{"compound": "ScRuAl₅", "space_group": "P4/mmm, no. 123", "system": "Pt-for-Ru substitution, 1 of 4 replaced", "method": "PET-OMat-S (machine-learned potential)", "substitutional energy [eV]": -1.0}
{"compound": "(111) Li₂PtH₆ surface", "space_group": "Fm3̄m, no. 225", "system": "t_film = 7.6 Å", "method": "WC", "remark": "doubtful: it includes the strain energy of another functional's geometry", "E_surf [J/m^2]": 0.2}
{"compound": "wurtz-stannite Ag₂CdGeS₄", "system": "Bi-for-Cd substitution, 1 of 4 replaced", "method": "r²SCAN+rVV10", "total spin magnetic moment of the cell [Bohr magnetons]": 1, "maximum local spin moment [Bohr magnetons]": 0.308}
{"compound": "ordered W₀.₄Mo₀.₆S₂", "space_group": "Cm, no. 8", "method": "N12", "hole conductivity effective mass (directional harmonic mean) [mₑ]": 0.728}